Computed values

| Formula | Symmetry | Functional | Computed least direct gap [eV] |
|---|---|---|---|
| Mo$_{3}$SeBr$_{7}$ | P3m1, trigonal | HSE06 | 2.68 |
| AgHg$_{2}$PdF$_{8}$ | P2/m, monoclinic | HSE06 | 1.92 |